DFT results

When the gas-phase dissociative ionization e⁻ + CoMe(CO)4 → Co(CO)4 + CH3⁺ + 2 e⁻ is calculated with B2GP-PLYP-D3(BJ)//ωB97X-D3(BJ) (remark: not checked against measurements; the double hybrid and the other functionals disagree; spin-contaminated), the thermodynamic threshold (T = 0 K) is 12.67 eV.